Computed values

Compound & Space group & Case & Functional & Result \\
\hline
orthorhombic CaBi$_2$O$_5$ & Cmcm, #63 & - & HSE06 + SOC & intrinsic σ/τ at 300 K 220 ×10¹⁸ per Ω m s; intrinsic σ/τ at 600 K 220 ×10¹⁸ per Ω m s; intrinsic σ/τ at 900 K 220 ×10¹⁸ per Ω m s \\
tetragonal silver aluminium diselenide & P4$_2$/m, #84 & electron carriers & HSE06 + SOC & largest ratio of power factor to scattering time at 300 K 9.6 ×10¹⁰ W/(m K² s); largest ratio of power factor to scattering time at 600 K 28 ×10¹⁰ W/(m K² s); largest ratio of power factor to scattering time at 900 K 51 ×10¹⁰ W/(m K² s) \\
rhombohedral Ca$_3$NiTiO$_6$ & R$\bar{3}$c, #167 & calculated at 300 K & r²SCAN+U & phononic part of the thermal conductivity 2.5 W m⁻¹ K⁻¹; lattice thermal conductivity κ$_{pure}$ of isotopically pure material 2.5 W m⁻¹ K⁻¹; lattice thermal conductivity at a grain size of 100 nm 2.2 W m⁻¹ K⁻¹; lattice thermal diffusivity 0.90 mm²/s; C$_V$/V 2.81 MJ/(m³ K); heat-capacity-weighted phonon–phonon linewidth in per cent of frequency 5.8 \\
Ba3Bi2Te2S4 & R-3m & - & r²SCAN+rVV10 & average Ba vibrational frequency ω$_{av}$ 91 1/cm; average Bi vibrational frequency ω$_{av}$ 67 1/cm; average Te vibrational frequency ω$_{av}$ 95 1/cm; average S vibrational frequency ω$_{av}$ 175 1/cm \\